Simulation summary

[r2SCAN+rVV10] BNi3Th (space group Imma, orthorhombic), (121) surface plane, spin-restricted: workfunction = 4.01 eV